Computed values

| formula | case | method | remark | oxygen-17 quadrupolar coupling C_Q [MHz] | electric field gradient asymmetry parameter |
|---|---|---|---|---|---|
| InGaZnO₄ in a low-density amorphous state at 5.53 g/cm³ | O atom (bonded to 3 In and 1 Zn at 1.94 to 2.61 Å), non-defective cell, melt-quench realization 3 | r²SCAN | such values missed their lab check; a learned potential made the glass | 5.28 | 0.36 |